Computed values

(001)-oriented CsPt4Zn2 surface in P4/mmm, #123, terminated at a different atomic plane | DFT-PBE | surface energy: 0.59 J/m²
(001)-oriented BiTh2N2 surface in I4/mmm, #139 | r2SCAN+rVV10 | surface energy: 1.15 J/m²
TiAs2 in Pnnm, (010) surface | DFT (r2SCAN) | surface energy: 1.00 J/m²
MgScAlO4 in R3m, (11-20) surface | DFT (r2SCAN) | surface energy: 1.42 J/m²